Relaxed structures from a DFT study of these cases:
- an O vacancy with added N near the interface of amorphous La2O3 on amorphous SiO2
- an O vacancy near the interface of amorphous La2O3 on amorphous SiO2

They can include metastable forms and reference structures, such as a clean host or a free molecule. Learned potentials proposed many of the starting structures, and made any amorphous part.

A periodic cell (La36NO123Si35, charge -1), relaxed in HSE06:
195
Lattice="11 0 0 0 11 0 0 0 26.0342" pbc="T T T"
Si 1.355 3.875 0.057
La 4.884 10.425 0.106
O 5.68 8.092 0.241
O 0.98 8.164 0.325
La 1.317 0.867 0.473
O 7.396 10.801 0.575
O 9.962 0.391 0.83
La 8.698 3.001 0.772
O 0.095 3.245 0.848
O 2.706 3.33 0.844
La 10.323 6.443 0.922
O 2.999 10.485 1.101
La 2.808 6.966 1.396
O 6.128 3.263 1.529
O 8.792 4.943 2.189
O 5.37 10.544 2.435
O 9.494 8.196 2.525
La 7.25 8.955 2.454
O 0.909 6.1 2.587
O 8.613 2.039 2.828
La 6.48 5.288 2.815
O 1.282 0.92 2.913
O 4.105 5.657 2.902
La 10.059 0.045 3.306
La 6.372 1.489 3.426
La 2.723 3.766 3.36
O 2.787 8.27 3.362
La 3.098 10.602 3.486
O 4.118 2.182 4.043
O 6.384 7.457 3.986
La 9.611 3.865 4.225
La 0.17 7.539 4.221
O 7.904 10.239 4.285
O 7.001 4.065 4.569
O 0.357 9.787 4.845
O 0.982 3.593 4.891
La 3.998 7.087 4.933
O 10.069 1.613 5.055
O 3.555 4.852 5.572
O 10.024 5.762 5.601
O 6.365 1.43 5.733
La 1.169 1.486 5.879
La 7.334 8.563 6.04
O 2.959 10.749 5.97
O 1.798 7.313 6.051
La 5.341 3.461 6.176
La 8.464 1.006 6.552
O 5.179 8.224 6.748
La 1.411 5.094 6.764
La 1.358 9.398 7.047
O 8.723 3.101 7.574
O 7.322 10.289 7.609
O 10.564 10.966 7.641
La 8.774 5.587 7.723
O 8.741 7.877 7.725
La 4.833 10.55 7.684
O 1.39 2.773 7.783
O 6.27 4.945 7.992
O 4.967 2.06 8.256
O 10.885 5.264 8.583
O 2.807 9.958 8.664
O 2.871 5.417 8.792
La 4.804 6.801 9.043
La 9.264 9.703 9.122
La 6.972 2.989 9.244
La 10.498 2.935 9.325
La 3.116 2.99 9.382
O 5.211 9.061 9.683
O 8.787 1.406 10.014
O 8.576 4.536 10.099
La 1.14 6.163 10.41
O 10.906 8.394 10.408
O 1.136 3.763 10.764
O 2.596 1.302 10.89
La 3.051 9.941 10.923
O 6.074 6.49 11.063
O 3.176 7.301 11.064
O 8.507 9.839 11.373
O 6.525 2.605 11.545
O 4.115 3.863 11.527
La 6.393 8.844 11.635
La 7.942 5.323 12.094
La 8.369 1.113 12.19
N 5.025 10.571 12.261
Si 5.337 3.25 12.423
La 2.003 2.626 12.591
O 10.733 6.3 12.638
La 10.259 8.75 12.586
La 4.214 6.148 12.75
O 10.987 1.514 12.927
O 1.547 9.684 12.976
O 8.788 3.367 13.216
O 5.929 4.514 13.23
O 1.978 5.059 13.279
O 8.208 7.573 13.341
O 4.61 2.131 13.375
Si 4.786 0.482 13.599
Si 0.587 5.643 13.844
O 5.707 7.646 13.858
O 9.489 10.722 13.931
O 3.331 0.222 14.348
Si 10.585 0.818 14.338
Si 2.054 10.222 14.399
O 10.722 4.509 14.638
Si 7.145 7.743 14.564
O 6.056 0.429 14.681
Si 9.435 3.501 14.673
O 0.942 6.83 14.957
O 0.871 0.128 15.093
O 9.942 2.055 15.237
O 2.489 8.929 15.303
O 7.33 9.176 15.319
O 3.533 6.41 15.432
O 8.284 4.118 15.666
O 7.456 6.626 15.715
Si 2.227 7.409 15.737
Si 6.687 10.54 15.868
O 5.668 4.814 16.207
Si 7.272 5.169 16.359
Si 4.253 5.468 16.594
O 7.816 0.38 16.687
O 5.481 10.198 16.9
O 3.139 4.346 16.962
O 2.101 7.415 17.356
O 1.011 2.89 17.72
O 4.484 6.454 17.858
Si 8.316 1.153 18
O 7.649 5.171 17.954
O 9.926 1.338 18.085
O 7.609 2.601 18.158
Si 2.412 3.553 18.165
Si 3.338 7.467 18.41
Si 5.218 9.889 18.447
O 3.443 2.397 18.608
O 3.936 8.936 18.584
Si 10.789 2.546 18.731
O 9.807 3.829 18.89
Si 8.186 3.945 18.862
O 6.55 9.179 19.079
O 4.876 0.259 19.242
O 7.904 0.37 19.343
O 1.983 4.534 19.391
Si 3.803 1.331 19.762
O 2.849 6.946 19.832
Si 7.634 9.949 20.009
O 0.394 2.162 20.195
O 9.072 9.23 20.24
O 2.47 0.558 20.25
O 7.684 4.054 20.395
Si 2.517 5.541 20.533
O 4.431 2.195 20.981
Si 1.143 1.014 21.07
O 3.855 4.842 21.095
O 0.332 8.204 21.21
O 0.099 10.799 21.165
Si 10.282 9.424 21.323
O 6.869 10.193 21.401
O 1.498 5.939 21.738
Si 4.425 3.55 21.856
Si 7.489 3.821 21.975
O 2.866 8.109 22.226
O 5.911 3.89 22.33
Si 1.349 7.49 22.252
O 1.673 1.552 22.503
O 8.024 2.366 22.485
O 8.188 5.001 22.805
O 9.569 9.441 22.759
Si 6.319 10.106 22.881
O 4.768 9.696 23.041
O 3.546 3.32 23.194
Si 3.878 8.392 23.433
O 6.389 0.554 23.592
O 7.181 9.027 23.711
Si 2.487 2.187 23.764
O 4.896 7.203 23.795
O 0.85 7.774 23.755
Si 7.559 1.663 23.885
Si 8.762 8.715 23.927
O 9.011 7.142 23.971
Si 8.324 5.694 24.26
O 8.795 0.873 24.591
O 1.387 2.987 24.66
O 3.382 1.325 24.79
O 3.059 8.712 24.805
O 0.956 10.333 24.764
O 6.977 2.727 24.91
O 6.878 5.995 24.954
Si 1.356 8.825 24.955
O 9.206 4.926 25.318
Si 5.517 6.829 25.274
O 9.171 9.312 25.364
La 4.858 3.474 25.755
O 1.363 5.448 25.933
Si 8.829 10.829 25.887
O 4.551 5.755 25.981

A periodic cell (La36NO123Si35, charge +3), relaxed in HSE06:
195
Lattice="11 0 0 0 11 0 0 0 26.0342" pbc="T T T"
Si 1.419 3.848 0.017
La 4.923 10.483 0.011
O 4.575 5.819 0.053
O 0.909 8.119 0.267
O 5.673 8.154 0.271
La 1.36 0.797 0.428
O 7.42 10.861 0.582
La 10.484 6.219 0.725
O 9.962 0.534 0.811
La 8.698 3.001 0.752
O 2.746 3.274 0.816
O 0.104 3.46 0.882
O 3.031 10.319 1.073
La 2.874 7.226 1.302
O 6.049 3.386 1.545
O 8.82 5.021 2.16
O 5.378 10.727 2.436
O 1.022 6.156 2.502
La 7.267 9.148 2.536
La 6.457 5.468 2.698
O 9.547 8.671 2.743
O 1.301 0.901 2.859
O 8.521 2.099 2.906
O 4.13 5.904 2.922
La 2.685 4.101 3.17
La 10.066 0.11 3.268
La 6.264 1.731 3.341
O 2.658 8.363 3.376
La 3.159 10.609 3.408
La 0.273 7.723 4.044
O 6.381 7.617 4.052
La 9.645 3.959 4.171
O 3.753 2.354 4.269
O 6.725 4.207 4.5
O 7.892 10.32 4.505
O 0.978 3.84 4.692
O 0.414 9.964 4.847
La 3.982 7.237 4.96
O 10.216 1.764 5.079
La 1.492 1.689 5.426
O 3.481 5.099 5.595
O 6.291 1.592 5.672
O 9.979 5.706 5.75
O 3.116 10.621 5.988
La 5.169 3.526 6.06
O 1.698 7.466 6.055
La 7.346 8.524 6.101
La 8.377 1.001 6.279
La 1.328 5.231 6.653
La 1.286 9.591 6.938
O 5.253 8.033 6.989
O 1.702 2.804 7.509
O 8.633 3.028 7.656
O 7.353 10.357 7.673
O 10.499 0.193 7.843
La 8.856 5.516 7.83
La 4.733 10.53 7.81
O 8.704 7.845 7.889
O 5.571 4.553 8.339
O 4.967 1.747 8.528
O 10.873 5.019 8.658
La 10.686 2.439 8.845
O 2.738 5.54 8.818
O 2.593 10.141 8.772
La 4.794 6.712 9.021
La 3.351 3.274 9.11
La 9.14 9.825 9.086
La 6.978 2.793 9.301
O 4.962 9.086 9.922
O 8.953 1.357 10.101
O 8.213 4.646 10.097
La 1.069 5.911 10.458
O 1.377 3.173 10.576
O 0.348 8.293 10.633
La 2.552 9.273 10.765
O 3.122 7.049 11.141
O 6.059 6.657 11.19
O 8.525 9.748 11.394
O 4.135 3.585 11.545
La 6.366 8.841 11.648
O 3.751 0.478 11.742
O 6.408 2.088 11.786
La 8.041 5.38 12.12
La 8.637 1.15 12.25
N 4.659 10.988 12.383
Si 5.383 3.115 12.48
La 1.999 2.723 12.616
O 10.548 6.186 12.674
La 10.245 8.692 12.688
La 4.306 6.097 12.818
O 1.634 9.77 13.046
O 0.17 1.468 13.067
O 6.034 4.45 13.07
O 1.845 5.024 13.076
O 8.894 3.366 13.194
O 8.138 7.637 13.337
O 4.566 2.321 13.736
Si 0.512 5.588 13.83
O 5.643 7.84 13.847
O 9.63 10.655 13.956
Si 4.765 0.762 14.061
Si 10.679 0.766 14.46
Si 2.078 10.162 14.534
O 3.416 0.132 14.607
Si 7.094 7.777 14.581
O 6.184 0.352 14.659
Si 9.457 3.462 14.7
O 10.797 4.411 14.686
O 0.952 6.796 14.859
O 0.929 0.069 15.254
O 9.915 1.992 15.251
O 2.521 8.82 15.317
O 3.513 6.278 15.365
O 7.381 9.15 15.403
O 8.278 4.105 15.616
O 7.339 6.564 15.623
Si 2.231 7.294 15.727
Si 6.768 10.508 15.977
O 5.646 4.705 16.126
Si 7.233 5.118 16.332
Si 4.234 5.345 16.57
O 7.868 0.38 16.745
O 3.116 4.231 16.905
O 5.468 10.272 16.887
O 2.097 7.264 17.329
O 0.966 2.865 17.737
O 4.486 6.356 17.797
O 7.616 5.153 17.91
Si 8.303 1.153 18.105
O 9.905 1.331 18.181
O 7.584 2.597 18.189
Si 2.385 3.5 18.163
Si 3.357 7.383 18.374
O 3.933 8.867 18.434
Si 5.186 9.862 18.431
O 3.412 2.347 18.616
Si 10.766 2.562 18.793
O 9.771 3.842 18.915
Si 8.152 3.959 18.878
O 6.54 9.157 19.006
O 4.808 0.19 19.261
O 1.992 4.546 19.335
O 7.83 0.355 19.41
Si 3.747 1.278 19.782
O 2.924 6.916 19.824
Si 7.596 9.888 20.009
O 2.403 0.516 20.246
O 0.394 2.205 20.248
O 9.047 9.2 20.218
O 7.614 4.107 20.392
Si 2.518 5.516 20.512
O 4.384 2.133 21.003
Si 1.095 0.996 21.083
O 3.816 4.778 21.104
O 0.37 8.243 21.155
O 0.005 10.824 21.165
Si 10.259 9.405 21.299
O 6.789 10.024 21.39
O 1.482 5.944 21.686
Si 4.388 3.494 21.866
Si 7.44 3.879 21.975
Si 1.358 7.494 22.197
O 2.891 8.086 22.229
O 5.865 3.85 22.365
O 1.664 1.482 22.521
O 8.038 2.459 22.508
O 9.555 9.353 22.742
O 8.074 5.118 22.783
Si 6.324 10.065 22.899
O 3.522 3.27 23.225
O 4.772 9.686 23.172
O 6.433 0.551 23.525
Si 3.88 8.351 23.457
O 0.82 7.757 23.696
Si 2.482 2.108 23.766
O 4.917 7.178 23.835
O 7.194 9.025 23.777
Si 7.564 1.686 23.861
Si 8.779 8.717 23.976
O 9.024 7.142 24.156
Si 8.288 5.695 24.272
O 8.813 0.924 24.574
O 1.368 2.872 24.696
O 0.963 10.309 24.749
O 3.389 1.252 24.797
O 3.02 8.624 24.818
O 6.945 2.684 24.947
Si 1.318 8.785 24.897
O 6.877 5.974 25.056
O 9.185 4.811 25.234
Si 5.537 6.867 25.324
O 9.219 9.387 25.373
La 4.87 3.567 25.647
O 1.52 5.416 25.819
Si 8.849 10.894 25.871

A periodic cell (La36NO123Si35, charge +3, net moment 2 μB), relaxed in HSE06:
195
Lattice="11 0 0 0 11 0 0 0 26.0342" pbc="T T T"
Si 1.415 3.845 0.024
O 4.559 5.819 0.04
La 4.928 10.478 0.011
O 0.914 8.122 0.271
O 5.672 8.149 0.268
La 1.365 0.794 0.431
O 7.423 10.856 0.587
La 10.482 6.232 0.736
O 9.966 0.524 0.813
La 8.707 3 0.756
O 2.748 3.274 0.817
O 0.106 3.445 0.892
O 3.037 10.313 1.075
La 2.875 7.226 1.309
O 6.047 3.387 1.552
O 8.828 5.019 2.167
O 5.385 10.72 2.438
O 1.022 6.153 2.512
La 7.276 9.142 2.537
La 6.468 5.463 2.714
O 9.554 8.653 2.743
O 1.311 0.889 2.863
O 8.534 2.097 2.909
O 4.139 5.906 2.921
La 2.701 4.1 3.173
La 10.08 0.1 3.272
La 6.28 1.726 3.34
O 2.666 8.36 3.384
La 3.171 10.602 3.409
O 6.389 7.62 4.06
La 0.269 7.707 4.065
La 9.671 3.956 4.168
O 3.759 2.347 4.278
O 6.729 4.206 4.512
O 7.904 10.323 4.5
O 0.997 3.834 4.696
O 0.411 9.951 4.861
La 3.994 7.237 4.964
O 10.235 1.76 5.076
La 1.511 1.685 5.434
O 3.498 5.097 5.592
O 6.312 1.59 5.663
O 10.013 5.726 5.729
O 3.124 10.627 6
La 5.169 3.509 6.068
O 1.721 7.465 6.068
La 7.348 8.539 6.104
La 8.395 1.006 6.277
La 1.354 5.23 6.656
La 1.296 9.588 6.947
O 5.256 8.047 7.004
O 1.731 2.808 7.517
O 8.668 3.044 7.637
O 7.361 10.368 7.676
O 10.514 0.201 7.842
La 8.883 5.535 7.811
La 4.737 10.538 7.822
O 8.73 7.862 7.871
O 5.571 4.569 8.348
O 4.982 1.772 8.484
O 10.892 5.026 8.648
La 10.705 2.445 8.837
O 2.746 5.537 8.828
O 2.601 10.148 8.79
La 4.793 6.72 9.03
La 3.372 3.28 9.127
La 9.15 9.835 9.085
La 6.998 2.823 9.275
O 4.964 9.088 9.96
O 8.973 1.364 10.091
O 8.239 4.683 10.075
La 1.064 5.911 10.46
O 1.382 3.181 10.589
O 0.339 8.299 10.632
La 2.534 9.275 10.783
O 6.062 6.654 11.199
O 3.106 7.054 11.151
O 8.517 9.75 11.39
O 3.886 0.523 11.532
O 4.13 3.637 11.583
O 6.494 2.267 11.71
La 6.376 8.825 11.669
La 8.031 5.362 12.115
La 8.634 1.17 12.231
N 4.697 0.033 12.302
Si 5.408 3.163 12.476
La 1.998 2.739 12.625
O 10.539 6.189 12.678
La 10.232 8.695 12.688
La 4.288 6.107 12.836
O 1.598 9.758 13.046
O 0.181 1.472 13.078
O 6.013 4.489 13.136
O 1.827 5.019 13.102
O 8.905 3.371 13.205
O 8.132 7.627 13.337
O 4.635 2.265 13.687
Si 0.495 5.598 13.844
O 5.643 7.844 13.864
O 9.605 10.674 13.942
Si 4.748 0.702 14.022
Si 10.666 0.767 14.461
Si 2.054 10.162 14.526
O 3.359 0.181 14.568
O 6.15 0.242 14.612
Si 7.097 7.758 14.59
Si 9.451 3.465 14.717
O 10.771 4.442 14.72
O 0.947 6.82 14.856
O 0.896 0.041 15.263
O 9.923 1.998 15.261
O 2.543 8.83 15.302
O 3.503 6.282 15.374
O 7.403 9.112 15.437
O 8.254 4.07 15.633
O 7.339 6.532 15.615
Si 2.228 7.31 15.725
Si 6.756 10.471 15.969
O 5.626 4.699 16.15
Si 7.218 5.098 16.341
Si 4.217 5.349 16.583
O 7.831 0.399 16.708
O 3.093 4.242 16.916
O 5.461 10.241 16.888
O 2.083 7.288 17.326
O 0.954 2.857 17.733
O 4.466 6.366 17.806
O 7.605 5.147 17.917
Si 8.283 1.149 18.078
O 9.886 1.325 18.155
O 7.565 2.592 18.192
Si 2.368 3.495 18.168
Si 3.334 7.39 18.381
Si 5.176 9.854 18.44
O 3.914 8.871 18.458
O 3.402 2.344 18.611
Si 10.75 2.547 18.783
O 9.758 3.828 18.914
Si 8.14 3.95 18.883
O 6.521 9.141 19.025
O 4.807 0.195 19.252
O 7.821 0.334 19.373
O 1.971 4.527 19.352
Si 3.744 1.28 19.779
O 2.886 6.909 19.821
Si 7.591 9.882 20.007
O 2.405 0.514 20.249
O 0.375 2.181 20.237
O 9.041 9.193 20.219
O 7.608 4.099 20.398
Si 2.503 5.507 20.519
O 4.384 2.138 20.997
Si 1.09 0.987 21.082
O 3.814 4.782 21.101
O 0.357 8.223 21.159
O 0.011 10.806 21.167
Si 10.254 9.394 21.3
O 6.8 10.055 21.393
O 1.476 5.931 21.701
Si 4.383 3.496 21.865
Si 7.433 3.87 21.981
Si 1.35 7.484 22.203
O 2.882 8.078 22.227
O 5.858 3.85 22.37
O 1.653 1.485 22.519
O 8.025 2.444 22.508
O 9.55 9.35 22.742
O 8.077 5.1 22.792
Si 6.319 10.069 22.898
O 3.513 3.269 23.22
O 4.766 9.683 23.152
Si 3.876 8.349 23.45
O 6.421 0.547 23.546
O 0.815 7.755 23.702
Si 2.475 2.107 23.765
O 4.917 7.18 23.829
O 7.187 9.025 23.773
Si 7.559 1.681 23.869
Si 8.771 8.713 23.975
O 9.012 7.138 24.151
Si 8.284 5.689 24.278
O 8.81 0.919 24.578
O 1.364 2.872 24.7
O 3.383 1.249 24.794
O 3.02 8.626 24.813
O 0.962 10.308 24.75
Si 1.32 8.785 24.899
O 6.948 2.686 24.953
O 6.867 5.964 25.055
O 9.185 4.817 25.247
Si 5.53 6.863 25.319
O 9.214 9.38 25.373
La 4.87 3.569 25.651
O 1.508 5.414 25.828
Si 8.851 10.888 25.874

A periodic cell (La36NO123Si35, charge +5), relaxed in HSE06:
195
Lattice="11 0 0 0 11 0 0 0 26.0342" pbc="T T T"
Si 1.473 3.834 0.022
O 4.63 5.896 0.173
O 0.839 8.114 0.3
O 5.709 8.234 0.263
La 1.314 0.802 0.354
La 10.514 6.107 0.614
O 7.317 10.954 0.581
La 8.622 3.032 0.71
O 9.901 0.505 0.833
O 2.79 3.229 0.797
O 0.118 3.529 0.867
O 3.022 10.394 1.059
La 2.82 7.219 1.346
O 6.076 3.448 1.463
O 8.799 5.117 2.101
La 6.899 9.175 2.346
La 6.408 5.501 2.641
O 0.87 6.245 2.556
O 5.346 10.72 2.576
O 1.315 1.049 2.782
O 8.539 2.178 2.887
O 4.053 5.882 2.941
La 2.708 4.029 3.17
La 10.162 0.364 3.264
La 6.238 1.852 3.281
O 2.645 8.365 3.399
La 3.072 10.649 3.448
O 9.005 9.083 3.653
O 6.273 7.662 3.972
La 9.74 4.093 4.108
La 0.376 7.776 4.18
O 3.76 2.328 4.299
O 8.181 10.091 4.332
O 6.599 4.215 4.422
O 1.037 3.881 4.723
O 0.603 10.086 4.764
La 4.018 7.204 4.981
O 10.257 1.857 5.066
O 6.458 1.55 5.532
La 1.547 1.742 5.524
O 3.545 5.075 5.693
O 9.984 5.754 5.728
O 1.689 7.491 6.047
O 3.169 10.665 6.021
La 5.218 3.478 6.115
La 7.406 8.409 6.101
La 8.487 1.095 6.36
La 1.383 5.229 6.721
O 5.323 8.004 6.957
La 1.346 9.669 6.979
O 7.439 10.303 7.526
O 1.713 2.813 7.557
O 8.651 3.014 7.683
O 10.545 0.207 7.819
La 4.806 10.499 7.82
La 8.885 5.487 7.897
O 8.697 7.803 7.922
O 5.692 4.575 8.33
O 5.036 1.781 8.396
O 10.918 4.995 8.683
O 2.791 5.492 8.838
O 2.653 10.14 8.771
La 10.723 2.459 8.962
La 4.856 6.694 9.056
La 9.163 9.808 9.082
La 3.387 3.253 9.16
La 7.001 2.811 9.369
O 5.039 9.078 9.885
O 8.953 1.317 10.087
O 8.3 4.613 10.127
La 1.119 5.913 10.511
O 1.42 3.128 10.603
O 0.41 8.275 10.618
La 2.591 9.26 10.788
O 3.174 7.046 11.143
O 6.103 6.642 11.188
O 8.559 9.719 11.362
O 4.161 3.563 11.546
O 3.76 0.484 11.736
La 6.402 8.824 11.669
O 6.425 2.073 11.787
La 8.074 5.375 12.165
La 8.649 1.127 12.27
N 4.653 10.971 12.382
Si 5.403 3.098 12.493
La 2.021 2.707 12.679
O 10.563 6.175 12.668
La 10.274 8.68 12.697
La 4.335 6.088 12.859
O 1.649 9.749 13.039
O 0.188 1.448 13.068
O 6.055 4.436 13.072
O 1.858 5.025 13.058
O 8.905 3.338 13.19
O 8.158 7.643 13.333
O 4.585 2.304 13.741
Si 0.524 5.574 13.83
O 5.667 7.826 13.842
O 9.639 10.637 13.939
Si 4.775 0.74 14.065
Si 10.691 0.742 14.462
Si 2.089 10.139 14.534
O 3.413 0.129 14.596
O 6.196 0.317 14.642
Si 7.117 7.767 14.587
Si 9.468 3.436 14.701
O 10.816 4.378 14.663
O 0.956 6.783 14.854
O 9.921 1.965 15.246
O 0.933 0.034 15.253
O 2.543 8.795 15.301
O 3.516 6.26 15.367
O 7.394 9.13 15.418
O 8.287 4.082 15.607
O 7.363 6.53 15.592
Si 2.234 7.278 15.73
Si 6.762 10.486 15.981
O 5.645 4.699 16.115
Si 7.236 5.096 16.322
Si 4.232 5.325 16.579
O 7.849 0.365 16.752
O 3.115 4.208 16.897
O 5.445 10.252 16.866
O 2.087 7.25 17.327
O 0.945 2.863 17.711
O 4.468 6.332 17.812
O 7.61 5.14 17.897
Si 8.287 1.138 18.109
Si 2.364 3.488 18.15
O 9.889 1.319 18.161
O 7.563 2.58 18.195
Si 3.341 7.368 18.378
O 3.918 8.851 18.431
Si 5.167 9.848 18.414
O 3.378 2.33 18.621
Si 10.747 2.552 18.767
O 9.753 3.829 18.911
Si 8.136 3.947 18.867
O 6.529 9.149 18.98
O 4.792 0.177 19.244
O 1.968 4.54 19.32
O 7.834 0.337 19.423
Si 3.727 1.257 19.773
O 2.892 6.916 19.831
Si 7.565 9.871 20.004
O 0.38 2.185 20.218
O 2.393 0.488 20.26
O 8.998 9.172 20.286
O 7.585 4.108 20.377
Si 2.492 5.505 20.497
O 4.368 2.111 21.002
Si 1.065 0.978 21.055
O 3.795 4.767 21.088
O 0.322 8.219 21.208
O 10.978 10.806 21.172
Si 10.226 9.397 21.336
O 6.707 10.005 21.366
O 1.468 5.916 21.693
Si 4.371 3.484 21.837
Si 7.41 3.891 21.953
Si 1.325 7.456 22.214
O 2.85 8.077 22.258
O 5.839 3.848 22.368
O 1.605 1.496 22.502
O 8.013 2.475 22.506
O 8.027 5.15 22.753
O 9.559 9.371 22.81
Si 6.293 10.037 22.88
O 3.509 3.266 23.214
O 4.74 9.675 23.235
O 6.422 0.52 23.52
Si 3.832 8.335 23.482
Si 2.446 2.117 23.716
O 0.807 7.681 23.738
O 7.16 8.979 23.742
Si 7.526 1.69 23.838
O 4.862 7.165 23.887
Si 8.742 8.714 24.001
Si 8.255 5.699 24.242
O 9.015 7.141 24.209
O 8.775 0.957 24.596
O 3.324 1.204 24.732
O 1.368 2.887 24.693
O 0.889 10.265 24.752
O 6.876 2.675 24.922
O 2.978 8.633 24.854
Si 1.266 8.749 24.912
O 6.852 5.982 25.052
O 9.142 4.764 25.17
Si 5.546 6.916 25.353
O 9.086 9.39 25.436
La 4.869 3.679 25.556
O 1.636 5.409 25.863
La 4.774 10.575 25.854
Si 8.76 10.925 25.884

A periodic cell (La36O124Si35), relaxed in r2SCAN:
195
Lattice="11 0 0 0 11 0 0 0 26.0342" pbc="T T T"
La 4.897 10.455 0.049
Si 1.337 3.893 0.092
O 5.693 8.102 0.261
O 0.906 8.21 0.314
La 1.317 0.845 0.468
O 7.383 10.838 0.562
O 9.943 0.443 0.816
La 8.693 2.996 0.792
O 2.711 3.353 0.847
O 0.092 3.277 0.926
La 10.302 6.471 0.931
O 3.006 10.403 1.075
La 2.779 7.089 1.383
O 6.033 3.307 1.567
O 8.764 4.999 2.194
O 5.376 10.6 2.437
La 7.242 9.036 2.499
O 0.866 6.137 2.615
O 9.537 8.38 2.637
La 6.446 5.367 2.807
O 1.249 0.863 2.903
O 8.554 2.038 2.867
O 4.1 5.817 2.912
La 10.037 0.041 3.289
La 2.752 3.91 3.314
O 2.636 8.314 3.407
La 6.299 1.601 3.454
La 3.147 10.618 3.462
O 6.393 7.529 4.036
O 3.906 2.16 4.147
La 9.659 3.953 4.21
La 0.229 7.622 4.283
O 7.904 10.294 4.397
O 6.887 4.04 4.536
O 1.021 3.703 4.834
O 10.153 1.704 5.015
La 4.008 7.245 4.991
O 0.323 9.911 5.047
O 3.617 4.997 5.577
O 9.981 5.823 5.62
La 1.297 1.538 5.663
O 6.268 1.437 5.782
O 3.164 10.446 5.918
La 7.461 8.493 6.099
O 1.818 7.425 6.203
La 5.323 3.531 6.257
La 8.451 1.005 6.407
La 1.514 5.11 6.801
O 5.313 8.135 6.873
La 1.404 9.567 7.122
O 1.567 2.731 7.618
O 8.731 3.08 7.567
O 7.425 10.301 7.622
La 4.93 10.578 7.638
O 10.605 0.305 7.761
La 8.849 5.597 7.815
O 8.9 7.917 7.853
O 6.331 4.965 8.013
O 5.083 2.03 8.315
O 10.959 5.116 8.61
O 2.808 10.738 8.7
O 2.934 5.333 8.797
La 4.85 6.691 9.01
La 10.586 2.651 9.055
La 9.353 9.858 9.156
La 7.034 2.972 9.298
La 3.093 2.412 9.414
O 5.014 9.088 9.725
O 8.858 1.349 10.046
O 8.543 4.579 10.148
La 1.303 5.799 10.448
O 0.284 8.861 10.45
O 1.174 3.455 10.705
La 2.76 9.768 10.833
O 6.135 6.558 11.09
O 3.196 7.18 11.078
O 2.649 1.071 11.231
O 8.49 9.794 11.375
O 4.129 3.715 11.465
O 6.497 2.332 11.571
La 6.338 8.843 11.596
La 8.041 5.359 12.147
La 8.5 1.113 12.241
Si 5.346 3.127 12.378
O 4.854 10.493 12.412
O 10.639 6.257 12.618
La 10.322 8.765 12.588
La 1.973 2.564 12.695
La 4.272 6.082 12.758
O 10.974 1.397 13.001
O 5.971 4.409 13.141
O 1.927 5.07 13.112
O 1.583 9.62 13.088
O 8.824 3.338 13.24
O 8.195 7.637 13.325
O 4.601 2.057 13.403
Si 4.745 0.444 13.686
Si 0.562 5.62 13.79
O 5.689 7.709 13.843
O 9.505 10.62 14.038
Si 10.593 0.731 14.441
O 3.364 0.154 14.495
Si 2.075 10.157 14.513
O 6.123 0.308 14.584
O 10.788 4.439 14.617
Si 7.138 7.752 14.556
Si 9.47 3.457 14.703
O 0.956 6.799 14.892
O 0.896 0.078 15.197
O 9.954 2.008 15.287
O 3.531 6.316 15.397
O 2.52 8.862 15.402
O 7.341 9.116 15.425
O 7.434 6.553 15.626
O 8.327 4.085 15.691
Si 2.232 7.32 15.737
Si 6.712 10.516 15.882
O 5.671 4.734 16.161
Si 7.268 5.125 16.339
Si 4.257 5.384 16.577
O 7.82 0.405 16.669
O 3.139 4.265 16.94
O 5.463 10.276 16.889
O 2.089 7.257 17.353
O 0.974 2.879 17.725
O 4.499 6.381 17.832
O 7.616 5.174 17.939
Si 8.28 1.158 18.018
O 9.89 1.333 18.125
O 7.569 2.607 18.165
Si 2.384 3.528 18.171
Si 3.349 7.399 18.383
Si 5.178 9.878 18.42
O 3.914 8.891 18.465
O 3.398 2.373 18.659
Si 10.756 2.553 18.752
O 9.768 3.837 18.902
Si 8.146 3.955 18.87
O 6.51 9.162 19.052
O 4.806 0.208 19.268
O 7.83 0.364 19.341
O 1.96 4.56 19.357
Si 3.75 1.291 19.805
O 2.906 6.938 19.84
Si 7.583 9.931 20.004
O 0.374 2.187 20.215
O 9.029 9.229 20.238
O 2.411 0.524 20.289
O 7.625 4.077 20.399
Si 2.51 5.534 20.523
O 4.395 2.139 21.032
Si 1.087 1.018 21.097
O 3.829 4.795 21.082
O 0.321 8.228 21.192
O 0.014 10.826 21.193
Si 10.238 9.423 21.326
O 6.812 10.152 21.401
O 1.481 5.946 21.715
Si 4.388 3.518 21.876
Si 7.448 3.829 21.982
Si 1.327 7.497 22.235
O 2.85 8.109 22.232
O 5.871 3.864 22.369
O 1.619 1.564 22.528
O 8.009 2.377 22.476
O 8.138 5.011 22.823
O 9.527 9.394 22.766
Si 6.285 10.114 22.894
O 4.731 9.712 23.095
O 3.494 3.333 23.216
Si 3.856 8.382 23.449
O 6.36 0.578 23.579
O 0.806 7.768 23.739
Si 2.438 2.192 23.786
O 4.901 7.211 23.808
O 7.146 9.056 23.759
Si 7.552 1.668 23.876
Si 8.725 8.71 23.962
O 8.946 7.133 24.052
Si 8.282 5.666 24.296
O 8.791 0.855 24.553
O 1.342 2.987 24.702
O 0.94 10.348 24.719
O 3.348 1.32 24.799
O 3.018 8.671 24.82
O 6.988 2.723 24.929
Si 1.311 8.832 24.928
O 6.824 5.922 25.008
O 9.197 4.895 25.331
Si 5.496 6.834 25.301
O 9.169 9.318 25.39
La 4.851 3.522 25.707
Si 8.82 10.847 25.874
O 1.337 5.473 25.961
O 4.484 5.796 26.007
